Simulation summary

monoclinic zirconia, interstitial H, μ_tot(q = +1) = 0 μB, μ_tot(q = 0) = 1 μB by HSE (remark: one charge is never the lowest (negative U); the host also self-traps holes; such energies were too low in their lab check) => photon energy of vertical emission on hole capture at charge 0, if radiative 4.18 eV
a-InZnO (In:Zn = 2:1), nearest metal to an H on metal at interstitial H (charge -1) by HSE06 ΔSCF on r2SCAN geometries (remark: not checked against measurements; a learned potential made the glass; most sites probably have a lower form) => 1σ of the Zn 2p CLS (N = 4 sites with Zn as that atom) 0.21 eV
wurtzite AlN with Y on 8.33% of the cation sites, (0001) film at -1% biaxial strain, one quasi-random Al44Y4N48 cell by LDA (remark: the same calculation in r2SCAN+rVV10 missed its lab check) => k_t² 8.1 %
low-density amorphous InGaZnO₄ (4.75 g/cm³), In atom (bonded to 5 O at 2.09 to 2.13 Å), defect-free quenched configuration #3 by LAK on r2SCAN geometries (remark: such values missed their lab check, which had only other elements; a learned potential made the glass) => QCC C_Q for In-115 175 MHz